DFT results

crystal, symmetry, case, method, "calculated direct gap E_g,dir [eV]", experimental value
hexagonal Y2ScAlO6, "P-6m2, #187", "(11-20)-oriented surface, 3.5 Å film", PBEsol, 3.651, -
tetragonal Mg3H2Cl4, "I4/mmm, #139", "(100)-oriented surface, 14.6 Å film", PBEsol, 3.953, -
rhombohedral HgZnTe2, "R3m, #160", "(11-20)-oriented surface, 8.9 Å film", PBE+D3(BJ), 1.138, -
zinc-blende CuBr, -, -, RPBE, 1.205, "band gap 3.07 eV (zinc blende, 0 K, direct)"
delafossite CuInO2, R-3m, "(11-20) surface, 6.6 Å film", revPBE, 0.445, -
wurtzite MgTe, P63mc, "(11-20) surface, 11.4 Å film", HSE06@PBE, 3.440, "bulk MgTe (β, wurtzite, P63mc): band gap 3.49 eV (direct)"
LiI, Fm-3m, "(001) surface, 8.9 Å film", LDA, 4.232, bulk LiI (Fm-3m): band gap 6.0 eV
trigonal Si2CGe, "P3m1, #156", "(11-20)-oriented surface, 3.4 Å film", r²SCAN, 0.280, -